{"formula": "TiN", "sg": "Fm-3m", "case": "In migration by the vacancy mechanism, on N's site, paired with a vacancy of N", "xc": "r2SCAN", "QTAIM charge of In in the ground-state configuration [e]": -0.78, "In magnetic moment in the lowest-energy configuration [μ_B]": 0, "ΔV_rel (ground state) [Å^3]": 19.4, "d_min(In-Ti) in the lowest-energy configuration [Å]": 2.35, "d_min(In-N) in the lowest-energy configuration [Å]": 2.94}
{"formula": "zinc-blende InP", "case": "pair made of Se substituting for P and Cd substituting for In, charge 0, atom: In with 3 P at 2.54 Å and 1 Se at 2.68 Å, 2.7 Å from the defect", "xc": "r2SCAN", "net Bader charge on In in the ground state [e]": 0.85, "shift in the QTAIM atomic charge of In from its value in the defect-free crystal [e]": 0.03}